Compound; Space group; Case; Method; Remark; Log10 of the vacancies per host atom needed to trap half of the Ar (100 °C); Log10 of the vacancies per host atom needed to trap half of the Ar (400 °C); Log10 of the vacancies per host atom needed to trap half of the Ar (800 °C)
Ni2Al3; P-3m1; Ar trapped at a vacancy of Al, the lowest of the inequivalent Al sites; RPBE on rescaled r2SCAN geometries; "not checked against measurements; includes the vacancy's move to another kind of site"; -43.3; -24.5; -15.8